r2SCAN gives a nearest-neighbor H<sub>i</sub>–C<sub>O</sub> pair in HfZrO<sub>4</sub> in #7 (O site, CN = 1 Hf + 2 Zr, ⟨d⟩ = 2.11 Å, M = 0 μB (q = +1) and 1 μB (q = 0)) (remark: a lower electronic state was found; one charge is never the lowest (negative U); one vibration describes it poorly; such values missed their lab check) a Huang–Rhys factor on the q = +1 potential energy surface, starting from the q = 0 structure of 35, an effective mode energy in charge state +1, one-dimensional +1/0 configuration coordinate of 60 meV and an effective mode energy in charge state 0, one-dimensional +1/0 configuration coordinate of 36 meV.
HSE06 predicts that a nearest-neighbor V<sub>As</sub>–Te<sub>As</sub> pair in GaAs (N↑ − N↓ equivalent to 1 μB at q = +1 and 0 μB at q = 0) (remark: one charge is never the lowest (negative U); one vibration describes it poorly; from an extrapolated curve; such values missed their lab check) has a Huang–Rhys factor on the q = +1 potential energy surface, starting from the q = 0 structure of 50.
r2SCAN gives Hf on Si's site next to interstitial Na in alpha-quartz SiO2 in P3221 (net spin 1 μB at charge 0 and 0 μB at charge -1) (remark: one charge is never the lowest (negative U); one vibration describes it poorly; from an extrapolated curve; such values missed their lab check) a Huang–Rhys factor on the q = -1 potential energy surface, starting from the q = 0 structure of 81.
HISS predicts that Mg on Al's site next to interstitial H in wurtzite AlN in P63mc (net spin 0 μB at charge 0 and 1 μB at charge -1, in a metastable form at charge -1) (remark: one charge is never the lowest (negative U); one vibration describes it poorly; such values missed their lab check) has a Huang–Rhys factor on the q = 0 potential energy surface, starting from the q = -1 structure of 21, an effective mode energy in charge state 0, one-dimensional 0/-1 configuration coordinate of 208 meV, an effective mode energy in charge state -1, one-dimensional 0/-1 configuration coordinate of 77 meV and a PL band width W(0 K) for hole capture by the -1 state of 1.02 eV.
HISS gives Si on Hf's site next to Si on Hf's site in monoclinic HfO2 in P21/c (net spin 0 μB at charge -2 and 1 μB at charge -3, in a metastable form at charge -2) (remark: a lower electronic state was found; one charge is never the lowest (negative U); the pair isn't bound at some charges; one vibration describes it poorly; from an extrapolated curve; such values missed their lab check) a Huang–Rhys factor on the q = -3 potential energy surface, starting from the q = -2 structure of 97.
DD-r2SCAN predicts that Te on O's site in wurtzite ZnO in P63mc (net spin 0 μB at charge +6 and 1 μB at charge +5) (remark: the same atoms are lower as another defect; it has rearranged away from the named sites; one charge is never the lowest (negative U); an unsure charge correction; one vibration describes it poorly; from an extrapolated curve; such values missed their lab check) has a Huang–Rhys factor on the q = +5 potential energy surface, starting from the q = +6 structure of 120.
HISS predicts that a Fe<sub>La</sub> center in A-La<sub>2</sub>O<sub>3</sub> (N↑ − N↓ equivalent to 5 μB at q = 0 and 4 μB at q = -1) (remark: one vibration describes it poorly; such values missed their lab check) has a Huang–Rhys factor on the q = 0 potential energy surface, starting from the q = -1 structure of 36, an effective mode energy in charge state 0, one-dimensional 0/-1 configuration coordinate of 53 meV, a Huang–Rhys factor on the q = -1 potential energy surface, starting from the q = 0 structure of 50 and an effective mode energy in charge state -1, one-dimensional 0/-1 configuration coordinate of 23 meV.
HSE06 predicts that Mg on In's site next to a vacancy of In in bixbyite In2O3 in Ia-3 (on the In site with 6 O neighbours at a mean 2.18 Å and the In site with 6 O neighbours at a mean 2.19 Å, net spin 2 μB at charge 0 and 1 μB at charge -1) (remark: one vibration describes it poorly; such values missed their lab check) has a Huang–Rhys factor on the q = 0 potential energy surface, starting from the q = -1 structure of 47, an effective mode energy in charge state 0, one-dimensional 0/-1 configuration coordinate of 24 meV and an effective mode energy in charge state -1, one-dimensional 0/-1 configuration coordinate of 29 meV.
DD-r2SCAN predicts that a nearest-neighbor F<sub>i</sub>–F<sub>i</sub> pair in InGaZnO<sub>4</sub> in #10 (ordered cation arrangement, net magnetization 0 μB (q = 0), 1 μB (q = -1), local-minimum rather than ground-state structure for q = 0) (remark: a lower electronic state was found; it has rearranged away from the named sites; one charge is never the lowest (negative U); one vibration describes it poorly; from an extrapolated curve; such values missed their lab check) has a Huang–Rhys factor on the q = -1 potential energy surface, starting from the q = 0 structure of 130.
HISS predicts that a P<sub>O</sub> center in monoclinic Ga<sub>2</sub>O<sub>3</sub> (on O bonded to 4 Ga at 2.01 Å on average, magnetization 1 μB per cell at charge +4 and 0 μB per cell at charge +3) (remark: it has rearranged away from the named sites; one charge is never the lowest (negative U); the same atoms are lower as another defect; an unsure charge correction; one vibration describes it poorly; such values missed their lab check) has a Huang–Rhys factor on the q = +4 potential energy surface, starting from the q = +3 structure of 46, an effective mode energy in charge state +4, one-dimensional +4/+3 configuration coordinate of 27 meV, a Huang–Rhys factor on the q = +3 potential energy surface, starting from the q = +4 structure of 66, an effective mode energy in charge state +3, one-dimensional +4/+3 configuration coordinate of 28 meV and an emission linewidth at 0 K for electron capture by the +4 charge state of 0.43 eV.
HISS predicts that a N<sub>O</sub> center in C-type Y<sub>2</sub>O<sub>3</sub> (N↑ − N↓ equivalent to 0 μB at q = +1 and 1 μB at q = 0) (remark: one charge is never the lowest (negative U); the spin is unsure; a lower electronic state was found; one vibration describes it poorly; such values missed their lab check) has a Huang–Rhys factor on the q = +1 potential energy surface, starting from the q = 0 structure of 28, an effective mode energy in charge state +1, one-dimensional +1/0 configuration coordinate of 78 meV, a Huang–Rhys factor on the q = 0 potential energy surface, starting from the q = +1 structure of 110 and an effective mode energy in charge state 0, one-dimensional +1/0 configuration coordinate of 41 meV.
DD-r2SCAN gives a Mg<sub>Ge</sub> center in alpha-quartz GeO<sub>2</sub> in #152 (total spin moment of 0 μB in the 0 charge state and 1 μB in the -1 charge state, with a metastable structure in the -1 charge state) (remark: it has rearranged away from the named sites; one vibration describes it poorly; from an extrapolated curve; such values missed their lab check) a Huang–Rhys factor on the q = -1 potential energy surface, starting from the q = 0 structure of 80.